Simulation summary

Calculations on Cu3AlS4 (I-42m) with PBEsol+DMFT yield a largest lasting moment of a d shell in the paramagnet of 0.036 μB, a largest instantaneous moment of a d shell of 0.486 μB and a mass enhancement of the quasiparticles of 1.033. Calculations on Rb2NaZnF6 (I4/mmm) (in the unit cell of K2NaZnF6) with PET-MAD-S 1.6 (machine-learned potential) yield a lowest optical phonon at the zone centre (negative if imaginary) of 101.5 cm⁻¹. With rev-vdW-DF2, we obtain for In3GaP2Sb2 (R3m) (+3.6% (0001) biaxial strain, out-of-plane dimension fixed) a theoretical band gap of 0.00 eV. With PBEsol, we obtain for MgZn3Se3Te (Amm2) (remark: without LO-TO splitting) a highest zone-center phonon of 284 cm-1. With PBEsol0, we obtain for KBaBiWO6 (F-43m) a theoretical smallest direct gap of 3.686 eV. With r2SCAN, we obtain for PbZn3TeSSe2 (Cm) a lattice constant a of 8.116 Å, a lattice constant b of 8.521 Å, a lattice constant c of 6.028 Å, a density of 5.793 g/cm³, a mean distance to the nearest neighbour of 2.499 Å and a β of the conventional cell of 97.52 °. Calculations on InAl2P3 (Cc) with SCAN+rVV10 yield a formation energy of -0.60 eV/atom. With optPBE-vdW, we obtain for SrMgIn2 (Fm-3m) a shear modulus (Hill average) of 9.06 GPa, a Young's modulus (Hill average) of 24.80 GPa, an elastic constant C11 of 50.42 GPa, an elastic constant C12 of 22.12 GPa, an elastic constant C44 of 6.67 GPa and a Poisson's ratio (Hill average) of 0.369. Calculations on BeZn4S4Te (R3m) (uniaxially strained by -2.4% along [11-20]) with PBEsol (remark: without LO-TO splitting) yield a highest zone-center phonon of 586 cm-1. With r2SCAN, we obtain for Ag2AlSn (P4/mmm) (remark: doubtful) a mean Fermi velocity of 11.44 10⁵ m/s. With PET-OMAD-S (machine-learned potential), we obtain for SnPbGe3Si3 (Pm) (-1% equibiaxial strain in (001)) a lowest optical phonon at the zone centre (negative if imaginary) of 38.15 cm⁻¹. Calculations on Cd4PbSTe4 (R3m) with PBEsol yield an electron effective mass of 0.19 m_e. With PET-OMat-S (machine-learned potential), we obtain for Cr5Cu (Cmmm) (remark: without LO-TO splitting) a highest zone-center phonon of 322 cm-1. Calculations on half-Heusler TiNiGe with PBEsol yield a Poisson's ratio (Hill average) of 0.263, a longitudinal speed of sound in a polycrystal of 6.443 km/s, a transverse speed of sound in a polycrystal of 3.656 km/s and an elastic Debye temperature of 495.6 K. With PBEsol, we obtain for kesterite Ag2ZnSiS4 an elastic Debye temperature of 266.8 K. With r²SCAN+D3(BJ)-ATM, we obtain for Bi8Pd3Rh (C2/m) (remark: doubtful: the cell and its end members may not have kept one structure) an energy of mixing from Bi2Pd and Bi2Rh in the I4/mmm structure of -10.78 meV/atom. Calculations on RuPt3Ni2 (P3m1) with PBEsol yield a volume of 13.5 Å³/atom. Calculations on TiMoPtNi (Pmmm) (on the lattice of VMoPtNi) with HSE06 yield a theoretical band gap of 0.00 eV. With rVV10, we obtain for WNbS2Se2 (P-6m2) a density of states within about 0.2 eV of the Fermi level of 0.482 states/eV per atom. Calculations on Zr2Mo3Ir (R-3m) (+4.5% [11-20]/[1-100] shear strain) with r²SCAN+SOC yield a density of states within about 0.2 eV of the Fermi level of 0.710 states/eV per atom. With BEEF-vdW, we obtain for PdAgO2 (Pmmm) (-1% equibiaxial strain in (001)) (remark: without LO-TO splitting) a highest zone-center phonon of 503 cm-1. Calculations on Li4SrAs2 (R-3m) with PET-OMAD-S (machine-learned potential) yield a lowest optical phonon at the zone centre (negative if imaginary) of 89.52 cm⁻¹, a mean lattice thermal conductivity at 300 K of 3.365 W/(m K), a lattice thermal conductivity across the c axis at 300 K of 3.674 W/(m K), a lattice thermal conductivity along the c axis at 300 K of 2.747 W/(m K) and a mean lattice thermal conductivity at 300 K with a single isotope of each element of 3.389 W/(m K). With DD-RSH-CAM, we obtain for GaAlSe2 (P-6m2) a theoretical smallest direct gap of 2.798 eV. Calculations on NbPd2Al (P4/mmm) with MACE-MPA-0 (machine-learned potential) yield an elastic constant C44 of 103.1 GPa, a Poisson's ratio (Hill average) of 0.311, a longitudinal speed of sound in a polycrystal of 5.412 km/s, a transverse speed of sound in a polycrystal of 2.833 km/s and an elastic Debye temperature of 380.9 K.